{"formula": "SrLa3Ti4O12", "sg": "Pmm2", "case": "Cl at the O position (Cl_O) (site 2 of 6), 1 in every 24 substituted", "xc": "r²SCAN", "average DOS within approximately ±0.4 eV of the Fermi level [states/eV per atom]": 0.429}
{"formula": "Mn2Ni3Si", "sg": "P63/mmc", "case": "Cu at the Si position (Cu_Si), 1 in every 6 substituted", "xc": "HSE03", "average DOS within approximately ±0.4 eV of the Fermi level [states/eV per atom]": 0.362, "spin polarization near E_F [%]": -10.20, "net magnetic moment of the simulation cell (spin only) [μ_B]": 56.8, "largest local magnetic moment (spin contribution) [μ_B]": 4.256}
{"formula": "Ca2AuO2Br(11-20) slab", "sg": "R-3m", "case": "5.7 Å thick layer", "xc": "r²SCAN", "ionization potential [eV]": 4.2}
{"formula": "La5AgS8", "sg": "I-4", "case": "neutral missing S atom (V_S) (site 2 of 2), 28-atom supercell, elemental reference states", "xc": "SCAN+rVV10", "remark": "doubtful: it includes the strain energy of another functional's geometry", "ΔE_f [eV]": 3.6}
{"formula": "Zr4Ru7Si6", "sg": "Im-3m", "case": "Ta at the Zr position (Ta_Zr), 1 in every 8 substituted", "xc": "HSE", "remark": "doubtful: it includes the strain energy of another functional's geometry", "substitution energy E_sub [eV]": 1.4}
{"formula": "SrPtGa3", "sg": "I4mm", "case": "Ag at the Pt position (Ag_Pt), 1 in every 5 substituted", "xc": "HSE", "average DOS within approximately ±0.4 eV of the Fermi level [states/eV per atom]": 0.358}
{"formula": "BaHOCl", "sg": "Pnma", "case": "(010) surface, 9.5 Å film", "xc": "r²SCAN", "ionization potential [eV]": 5.9}
{"formula": "Cs2Ca2H2ClF3", "sg": "Fmmm", "xc": "GGA-PBEsol", "calculated band-gap energy [eV]": 3.7}
{"formula": "SnSi3", "sg": "Pm", "case": "Sb at the Sn position (Sb_Sn) (site 3 of 3), 1 in every 6 substituted", "xc": "GGA-PBEsol", "average DOS within approximately ±0.4 eV of the Fermi level [states/eV per atom]": 0.203}
{"formula": "YFe2O4", "sg": "C2/m", "case": "neutral native Fe interstitial (Fe_i), 28 atoms/cell", "xc": "r2SCAN+rVV10", "net magnetic moment of the simulation cell (spin only) [μ_B]": 4, "largest local magnetic moment (spin contribution) [μ_B]": 3.652}
{"formula": "In3Ga2P5", "sg": "C2", "xc": "GGA-PBEsol", "calculated band-gap energy [eV]": 1.0}
{"formula": "Pb4Cd3SeTe6", "sg": "P-1", "case": "neutral H in an interstitial position (H_i), 28 atoms/cell", "xc": "HSE", "calculated width of the largest electronic gap close to E_F [eV]": 0.520, "calculated energy gap between occupied and unoccupied states [eV]": 0.000}
{"formula": "TaIrZn2(100) slab", "sg": "I-4m2", "case": "10.4 Å thick layer", "xc": "GGA-PBEsol", "WF [eV]": 4.8}
{"formula": "chalcopyrite ZnSiP2", "sg": "I-42d", "case": "Cl substituting for P, 1 in 16", "xc": "HSE", "remark": "doubtful: it includes the strain energy of another functional's geometry", "substitution energy E_sub [eV]": 1.7}
{"formula": "Gd3Au3Bi4", "sg": "I-43d", "xc": "HSE", "calculated width of the largest electronic gap close to E_F [eV]": 0.586, "calculated energy gap between occupied and unoccupied states [eV]": 0.586, "largest local magnetic moment (spin contribution) [μ_B]": 7.088}
{"formula": "ZrB12(001) slab", "sg": "Fm-3m", "case": "7.4 Å thick layer", "xc": "optB88-vdW", "WF [eV]": 5.6}
{"formula": "Ni5GaSe2", "sg": "I4/mmm", "xc": "vdW-DF-cx", "remark": "doubtful: it includes the strain energy of another functional's geometry", "enthalpy of formation [eV/atom]": -0.3}
{"formula": "SnGeSe2", "sg": "P21/c", "case": "2D form, number of layers: 2", "xc": "r2SCAN+rVV10", "directionally averaged hole effective mass (harmonic mean) [m_e]": 0.269}
{"formula": "TaVCdBr6", "sg": "Cm", "xc": "r2SCAN+D3(BJ)", "crystallographic density D_x [g/cm³]": 5.994, "mean nearest-neighbor separation [Å]": 2.656, "unit cell dimension a [Å]": 14.53, "b lattice parameter [Å]": 3.644, "lattice parameter c [Å]": 9.080, "β angle of the conventional unit cell [degrees]": 108.3}
{"formula": "HfPtS4", "sg": "C2/m", "case": "2D form, 1-layer slab", "xc": "DFT-LDA", "electron affinity [eV]": 5.0}
{"formula": "SrMg2Rh(001) slab", "sg": "Cmcm", "case": "4.0 Å thick layer", "xc": "r2SCAN+SOC", "γ_surf [J/m2]": 0.8}
{"formula": "LaPtAs", "sg": "P63/mmc", "case": "Ge substituting for As, 1 in 12", "xc": "HSE", "average DOS within approximately ±0.4 eV of the Fermi level [states/eV per atom]": 0.164}
{"formula": "RbBrCl2", "sg": "R-3m", "case": "Te at the Br position (Te_Br), 1 in every 12 substituted", "xc": "r²SCAN", "substitution energy E_sub [eV]": 0.9}
{"formula": "NbSe2", "sg": "Cm", "xc": "rVV10", "average DOS within approximately ±0.4 eV of the Fermi level [states/eV per atom]": 0.756}
{"formula": "CaCuZnAl", "sg": "R3m", "case": "neutral missing Zn atom (V_Zn), 32 atoms/cell", "xc": "rev-vdW-DF2", "average DOS within approximately ±0.4 eV of the Fermi level [states/eV per atom]": 0.439}
{"formula": "Pd4CuIn", "sg": "C2/m", "case": "Li at the Pd position (Li_Pd) (next to 2 Cu, 3 In and 7 Pd), 1 in every 24 substituted", "xc": "r²SCAN", "unit cell dimension a [Å]": 8.845, "b lattice parameter [Å]": 3.812, "lattice parameter c [Å]": 5.663, "doped-site bond distance d_avg, averaged over the 12 nearest neighbours [Å]": 2.769, "lattice volume change on a per-atom basis [%]": -0.314}
{"formula": "Ge3C2", "sg": "Imm2", "case": "(110) surface, 4.9 Å film", "xc": "GGA-PBEsol", "average DOS within approximately ±0.2 eV of the Fermi level [states/eV per atom]": 0.288}
{"formula": "Fe2CoPt3", "sg": "Cmmm", "xc": "SevenNet-0 (machine-learned potential)", "enthalpy of formation [eV/atom]": -0.1}
{"formula": "Sc2HfIr2", "sg": "P-3m1", "case": "(11-20) surface, 8.9 Å film", "xc": "HSE", "WF [eV]": 3.7}
{"formula": "Sc2Zr2Ag(110) slab", "sg": "I4/mmm", "case": "9.0 Å thick layer", "xc": "GGA-PBEsol", "average DOS within approximately ±0.2 eV of the Fermi level [states/eV per atom]": 1.425}
{"formula": "Y2RuF2", "sg": "I4/mmm", "xc": "GGA-PBEsol", "remark": "without LO-TO splitting", "ω_max(Γ) [cm-1]": 410}
{"formula": "LaScCu4(10-10) slab", "sg": "P6/mmm", "case": "14.6 Å thick layer", "xc": "r2SCAN+rVV10", "average DOS within approximately ±0.2 eV of the Fermi level [states/eV per atom]": 0.621}